At the DFT-PBEsol level, a (0 0 1) slab of Tl₂WCl₄Br₂ in C2/m (11.4 Å thick) shows a vacuum work function of 4.5 eV.
At the DFT-HSE06 level, GaAl3SbPAs2 in Amm2 shows a calculated band gap of 1.3 eV.
According to r2SCAN+D3(BJ), a sheet of Hf2Zr2S7Se in Cm (1 layer) has a cleavage energy of 0.3 J/m².
According to DFT (LDA), a Bi atom occupying a Ru lattice site in 4H-barium ruthenium trioxide in P6₃/mmc (substitution level 1/8) has a mean density of states in a window of roughly ±0.4 eV centred on EF of 0.610 states/eV per atom.
At the DFT-r2SCAN level, Sr₃Ga₂P₄ in C2/c shows a formation energy from the elements of -1.0 eV atom⁻¹.
According to BEEF-vdW, a (1 1 0) slab of SrAsH in P2₁/m (9.5 Å thick) (remark: doubtful: it includes the strain energy of another functional's geometry) has a surface energy σ of 0.4 J/m².
According to PET-OMat-S (machine-learned potential), Sr₂Cu₂In₂Se₅S in Cm has a K0 of 34 GPa.
At the DFT-r2SCAN level, Fe₄CoNi₇ in P1̄ shows a length of lattice vector a of 4.357 Å, a lattice constant b of 4.972 Å and a c of 6.546 Å.
According to DFT-HSE06, a Cd atom occupying a Pb lattice site (3-fold site) in minium (lead tetroxide) (substitution level 1/12) has a calculated width of the largest electronic gap close to EF of 2.503 eV and a calculated energy gap between occupied and unoccupied states of 2.503 eV. In experiments on undoped Pb3O4 (red lead, P42/mbc), the band gap is 2.14 eV.
At the DFT (LDA) level, a Bi atom occupying a Sn lattice site in Sc₃SnO in C2/m (substitution level 1/6) (remark: doubtful: it includes the strain energy of another functional's geometry) shows a ΔE_sub of 0.8 eV.
At the sX-LDA level, an As atom occupying a S lattice site (site 5 of 5) in MgZn₅S₅Te in P3m1 (substitution level 1/15) (remark: doubtful) shows a cell spin magnetic moment of 1 μ_B.
At the Hartree-Fock level, As substituting for P (site 2 of 2) in RbNaMg2P2 in P4mm (25% As) shows a calculated width of the largest electronic gap close to EF of 6.588 eV and a calculated energy gap between occupied and unoccupied states of 6.588 eV.
At the r2SCAN+SOC level, a neutral Sn-site vacancy (next to 4 S and 2 Se) in TiSnS₂Se₂ in Cm (36-atom supercell) shows a mean density of states in a window of roughly ±0.4 eV centred on EF of 0.171 states/eV per atom.
At the HSEsol level, a Sb atom occupying a Si lattice site in Zr₅Si₃ in P3̄1m (substitution level 1/18) shows a mean density of states in a window of roughly ±0.4 eV centred on EF of 0.366 states/eV per atom.
According to DFT-PBEsol, InMnBr₃ in Pnma has a maximum site-projected spin moment of 4.424 μ_B.
At the r2SCAN+rVV10 level, a (1 0 0) slab of Cu₂Ru₃O₈ in C2/m (4.7 Å thick) (remark: doubtful: the cells may be in different spin or electronic states, so their differences needn't come from the stated change) shows a spin polarization near EF of 52.68 %.
At the DFT-r2SCAN level, the (100) surface of SrAu2ZnGa in I-4m2 (8.6 Å film) shows a surface energy σ of 0.9 J/m².
At the DFT-PBEsol level, a (0 1 0) slab of MgIn₃Sn₂ in Cmmm (14.3 Å thick) (remark: doubtful) shows a surface energy σ of 0.4 J/m².
According to DFT-HSE06, the (100) surface of PdZn8 in I4/mmm (8.1 Å film) (remark: doubtful) has a mean density of states in a window of roughly ±0.2 eV centred on EF of 0.308 states/eV per atom.
According to DFT-r2SCAN, a (0 0 1) slab of Mg₅ZnGa₆ in Immm (19.0 Å thick) has a vacuum work function of 3.8 eV.
According to r2SCAN+D3(BJ)-ATM, a neutral Ge-on-As antisite in Fr2GeAs2 in C2/c (30-atom cell) has a cell spin magnetic moment of 1 μ_B and a maximum site-projected spin moment of 0.287 μ_B.
According to DFT-HSE06, P substituting for N in Ca4Sn2N in I41/amd (1 in 4) has a mean density of states in a window of roughly ±0.4 eV centred on EF of 0.399 states/eV per atom.
At the N12 level, the (010) surface of GaAl2AsSb2 in Cm (6.4 Å film) shows a vacuum work function of 4.7 eV.
According to DFT-r2SCAN, Ag₄Cu in Pmmm has a mean density of states in a window of roughly ±0.2 eV centred on EF of 0.247 states/eV per atom.